{"compound": "HfAl₂O₅ in the amorphous state", "system": "reaction Al-O + NH3 → Al-NH2 + H-O of one molecule with one Al-O bond, for cleavage of one typical Al–O bond of length 1.79 Å, Al center bound to 4 O, departing O bound to 1 Al and 2 Hf, angles at O of 120° and 128° to the bond", "method": "r2SCAN+rVV10", "remark": "barely checked against measurements; a learned potential made the glass; other bonds change too; probably about 0.2 eV too low, to judge by coupled cluster on molecules; the search is unsure in glasses with a metal; the attacked bond doesn't fully break; a higher saddle may lie on the way", "transition state energy ETS (referenced to the free gas and pristine glass) [eV]": 2.61}
{"compound": "ferroelectric TaLiO₃", "space_group": "R3c", "system": "W_Li", "method": "r2SCAN with HSE06 band edges", "remark": "spin-orbit coupling matters here, and is left out; less sure for a partly filled d or f shell; an unsure finite-size correction; the host's gap is unsure", "(5+/4+) charge transition level above the VBM [eV]": 3.16, "(5+/4+) charge transition level below the CBM [eV]": 2.28}
{"compound": "h-BN", "space_group": "P6₃/mmc", "system": "In_B", "method": "r2SCAN+rVV10", "remark": "the spin is unsure", "number of unpaired electrons in the +1 charge state": 1, "number of unpaired electrons in the 0 charge state": 0.0, "number of unpaired electrons in the -1 charge state": 1, "number of unpaired electrons in the -2 charge state": 0.0, "In local moment for q = +1 (PAW sphere) [Bohr magnetons]": 0.00, "In local moment for q = -1 (PAW sphere) [Bohr magnetons]": 0.34}
{"compound": "ZnGaInO₄", "space_group": "P2/m", "system": "Os_Ga, Ga and Zn ordered in rows, charge +2, spin 1/2, about Cs symmetry, nucleus: O with 1 Os at 1.82 Å, 1 Ga at 2.01 Å and 1 Zn at 2.15 Å, 1.82 Å from the atom with the most spin, mean of 2 alike", "method": "DD-PBE0 on HSE06 geometries", "Fermi contact hyperfine coupling a_iso of ¹⁷O [MHz]": -9.68, "¹⁷O dipolar hyperfine coupling T (A∥ = a_iso + 2T) [MHz]": -19.4, "quadrupolar coupling constant χ of oxygen-17 [MHz]": 6.96, "spin-up minus spin-down electron count in the atom's Voronoi cell [electrons]": 0.103}
{"compound": "a-SiO₂ slab with 4.1 surface OH per nm²", "system": "tricarbonyl(trimethylenemethane)ruthenium adsorbed on a full inhibitor layer of butyltrihydroxysilane (bound by Si(nBu)(OH)3 + H* → SiC4H11O2* + H2O; 2.8 per nm²), at a gas pressure of 10 Pa, in a 1.45 nm² simulation cell", "method": "transition-state theory on HSE06-D3(BJ)//r2SCAN+rVV10", "remark": "not checked against measurements; one patch of a glass that a learned potential made; the slab has a lower form; with estimated vibrations", "log10 of the fractional coverage of physisorbed or chemisorbed intact molecules in equilibrium with the gas at 250 °C, not counting reactions": -8.0}
{"compound": "gas-phase ion-pair formation e⁻ + tBuCl → CH3CCl(CH2)CH3⁺ (rearranged) + H⁻ + e⁻", "system": "parent molecule: tert-butyl chloride", "method": "ωB97M-V//ωB97X-D3(BJ)", "remark": "not checked against measurements", "thermodynamic threshold energy at 0 K [eV]": 10.45}
{"compound": "formation of SiCl(CH₂)(CH₃)₂ and H₂ from SiCl(CH₃)₃ and a free H atom via gas-phase abstraction", "method": "ωB97M-V//ωB97X-D3(BJ)", "remark": "this method missed its lab check on activation energies", "H(TS) − H(separated reactants) at 298 K on the doublet (S = 1/2) surface [kJ/mol]": 38.5}
{"compound": "protolytic elimination of HF from IrF₆ + N₂H₄ to form Ir(NH₂NH)F₅ in the gas phase", "method": "PBE0-D3(BJ) on a saddle from the learned potential OrbMol-v2", "remark": "not checked against measurements; DFT didn't confirm this saddle; strong spin-orbit coupling is left out", "transition-state electronic energy relative to the separated reactants (doublet path, step 2 of 2) [kJ/mol]": -64.0}
{"compound": "Cl/TiN(100) with 1.4 Cl atoms nm⁻² adsorbed on the originally clean surface", "system": "reaction Cl(g) → Cl(surface), lateral cell area of 0.71 nm²", "method": "r2SCAN+rVV10", "remark": "not checked against measurements", "average reaction energy from zero to this coverage [eV]": -4.16}
{"compound": "SiClI* → SiI* + Cl* on the Si-terminated Mo₃Si(110) surface", "method": "rev-vdW-DF2", "length of the breaking Cl-Si bond in the transition state [Å]": 2.92, "absolute value of the transition-state imaginary frequency, frozen slab [cm⁻¹]": 144, "q_Bader(ads) at the TS [e]": -0.54, "zero-point energy correction to the forward activation energy [eV]": -0.01}
{"compound": "TaC", "space_group": "Fm-3m", "system": "W migration by the interstitial mechanism", "method": "RPBE on r2SCAN geometries", "remark": "not checked against measurements", "migration energy for three-dimensional diffusion [eV]": 0.56, "highest saddle-point energy along the W diffusion path relative to bulk W [eV]": 11.77}
{"compound": "hydroxylated α-Al2O3(0001), with 15.3 bridging OH per nm²", "system": "reaction O-H* + Si2Cl6 → O-Si(SiCl3)Cl2* + HCl (first ligand exchange; SiCl3 = trichlorosilyl), 1.37 nm² cell", "method": "HSE06-D3(BJ)//r2SCAN+rVV10", "remark": "not checked against measurements; that state lies past the path's highest saddle", "energy of adsorption before reaction, with negative values for bound states [eV]": -0.86}